Computed values

Q: What does rSCAN give for Sb$_{2}$AsS$_{2}$ [C2/m] (remark: doubtful: the average over energy may be far from the value at the Fermi level itself, and can even change the other way)?
A: The density of states within about 0.4 eV of the Fermi level is 0.014 states/eV per atom.

Task: estimate the DFT (PBE) result for TiHf$_{2}$NbSi$_{4}$ [Pmmm].
Answer: density of states within about 0.4 eV of the Fermi level 0.514 states/eV per atom